Computed values

r2SCAN run on low-density non-crystalline InGaZnO4 (mass density 5.53 g/cm³), O atom (bonded to 3 In and 1 Zn; 2.59 Å from the defect) at an O vacancy holding two H (charge +2; as one H on metal and a hydroxyl; the missing O was bonded to 4 In; nearest metals In at 2.3 Å, In at 2.3 Å, In at 2.3 Å, In at 2.6 Å and Ga at 3.6 Å) (remark: not checked against measurements; a learned potential made the glass; without the cell's charged background, about 0.2 eV higher per unit of positive charge; with the core hole its sign may differ) finished: initial-state oxygen 1s core-electron binding energy minus its mean value in the film without defects = 0.50 eV, initial-state O 1s core-level binding energy shift relative to the same atom in the defect-free structure = 0.41 eV